r2SCAN+rVV10 gives an inhibitor layer of ethanethiol (bound by EtSH + OH* → C2H5S* + H2O) on amorphous HfO2 with 6.7 OH per nm² (1.19 nm² cell, 0.8 molecules per nm²) (remark: one patch of a glass that a learned potential made) a vdW surface coverage fraction of 0.17, a diameter of the largest gap in the layer of 10.0 angstrom and a mean top-atom height of the adsorbed molecules above the surface of 2.5 angstrom.

r2SCAN+rVV10 gives an inhibitor layer of butyltrihydroxysilane (bound by Si(nBu)(OH)3 → SiC4H11O3* + H*, opening a bond of the surface) on methyl-functionalized amorphous SiO₂ (model of SiOCH) with 2.8 Si-CH₃/nm² and 1.4 OH/nm² (1.45 nm² cell, 0.7 molecules per nm²) (remark: one patch of a glass that a learned potential made; the slab may have a lower form) a vdW surface coverage fraction of 0.28, a diameter of the largest gap in the layer of 8.0 angstrom and a mean top-atom height of the adsorbed molecules above the surface of 3.0 angstrom.

r2SCAN+rVV10 gives an inhibitor layer of butanoic acid (bound by nPrCOOH → C4H7O2* + ½ H2) on clean Ru(0001) surface (1.57 nm² cell, 0.6 molecules per nm²) a vdW surface coverage fraction of 0.17, a diameter of the largest gap in the layer of 9.6 angstrom and a mean top-atom height of the adsorbed molecules above the surface of 5.5 angstrom.

r2SCAN+rVV10 predicts that an inhibitor layer of butylamine (bound by BuNH2 → C4H10N* + ½ H2) on bare W(110) (1.48 nm² cell, 0.7 molecules per nm²) (remark: this form may be reached only by further steps) has a vdW surface coverage fraction of 0.20, a diameter of the largest gap in the layer of 9.1 angstrom and a mean top-atom height of the adsorbed molecules above the surface of 5.2 angstrom.

r2SCAN+rVV10 gives an inhibitor layer of hexanethiol (bound by HexSH → C6H13S* + H*, opening a bond of the surface) on a-Si₃N₄ surface bearing 4.3 NH₂ groups and 4.3 NH groups per nm² (1.16 nm² cell, 0.9 molecules per nm²) (remark: one patch of a glass that a learned potential made; sensitive to the site; the slab has a lower form; this layer may not form) a vdW surface coverage fraction of 0.44, a diameter of the largest gap in the layer of 5.6 angstrom and a mean top-atom height of the adsorbed molecules above the surface of 3.8 angstrom.

r2SCAN+rVV10 predicts that an inhibitor layer of pinacolborane (bound by HBpin → BC6H12O2* + ½ H2) on clean Mo(110) surface (1.54 nm² cell, 0.7 molecules per nm²) (remark: this form may be reached only by further steps) has a vdW surface coverage fraction of 0.25, a diameter of the largest gap in the layer of 8.4 angstrom and a mean top-atom height of the adsorbed molecules above the surface of 5.5 angstrom.

r2SCAN+rVV10 gives an inhibitor layer of butylphosphonic acid (bound by BuPO3H2 + OH* → PC4H10O3* + H2O) on amorphous Ta₂O₅ with 4.7×10¹⁴ OH/cm² (1.27 nm² cell, 0.8 molecules per nm²) (remark: one patch of a glass that a learned potential made; sensitive to the site; the slab has a lower form) a vdW surface coverage fraction of 0.32, a diameter of the largest gap in the layer of 7.5 angstrom and a mean top-atom height of the adsorbed molecules above the surface of 1.8 angstrom.

r2SCAN+rVV10 gives an inhibitor layer of phenol (bound by phenol → C6H5O* + ½ H2) on bare Cu(111) (1.48 nm² cell, 0.7 molecules per nm²) a vdW surface coverage fraction of 0.25, a diameter of the largest gap in the layer of 8.2 angstrom and a mean top-atom height of the adsorbed molecules above the surface of 2.6 angstrom.

r2SCAN+rVV10 predicts that an inhibitor layer of (dimethylamino)trimethylsilane (bound by SiMe3(NMe2) + H* → SiC3H9* + C2H7N) on amorphous Si2N2O with 1.7 NH2, 3.4 OH and 3.4 NH per nm² (1.18 nm² cell, 0.8 molecules per nm²) (remark: one patch of a glass that a learned potential made; the slab has a lower form) has a vdW surface coverage fraction of 0.28, a diameter of the largest gap in the layer of 8.2 angstrom and a mean top-atom height of the adsorbed molecules above the surface of 3.3 angstrom.

r2SCAN+rVV10 gives an inhibitor layer of butylphosphonic acid (bound by BuPO3H2 + OH* → PC4H10O3* + H2O) on amorphous MoO3 with 4.1 OH per nm² (a model of molybdenum's native oxide) (1.46 nm² cell, 0.7 molecules per nm²) (remark: one patch of a glass that a learned potential made; sensitive to the site; some protons have moved) a vdW surface coverage fraction of 0.26, a diameter of the largest gap in the layer of 7.7 angstrom and a mean top-atom height of the adsorbed molecules above the surface of 4.3 angstrom.

r2SCAN+rVV10 predicts that an inhibitor layer of chlorotrimethylsilane (bound by SiMe3Cl → SiC3H9* + Cl*) on TiN(100) (clean surface) (1.78 nm² cell, 0.6 molecules per nm²) (remark: its electronic state is in doubt) has a vdW surface coverage fraction of 0.24, a diameter of the largest gap in the layer of 9.0 angstrom and a mean top-atom height of the adsorbed molecules above the surface of 4.9 angstrom.

r2SCAN+rVV10 gives an inhibitor layer of (dimethylamino)trimethylsilane (bound by SiMe3(NMe2) + H* → SiC3H9* + C2H7N) on 2×1 reconstruction of Si(100) with one OH and one H coadsorbed on each dimer and OH at the same end of every dimer in a row (1.18 nm² cell, 0.8 molecules per nm²) a vdW surface coverage fraction of 0.27, a diameter of the largest gap in the layer of 8.3 angstrom and a mean top-atom height of the adsorbed molecules above the surface of 3.7 angstrom.

r2SCAN+rVV10 gives an inhibitor layer of trichloro(propyl)silane (bound by Si(nPr)Cl3 + H* → SiC3H7Cl2* + HCl) on amorphous Al₂O₃ with 7.2×10¹⁴ OH/cm² (1.11 nm² cell, 0.9 molecules per nm²) (remark: one patch of a glass that a learned potential made; the slab has a lower form) a vdW surface coverage fraction of 0.35, a diameter of the largest gap in the layer of 6.6 angstrom and a mean top-atom height of the adsorbed molecules above the surface of 3.4 angstrom.

r2SCAN+rVV10 gives an inhibitor layer of acetylacetone (enol) (bound by Hacac + OH* → C5H7O2* + H2O) on Cu₂O(100) with 5.6 bridging OH/nm² (model of native copper oxide) (1.43 nm² cell, 0.7 molecules per nm²) a vdW surface coverage fraction of 0.22, a diameter of the largest gap in the layer of 9.3 angstrom and a mean top-atom height of the adsorbed molecules above the surface of 3.6 angstrom.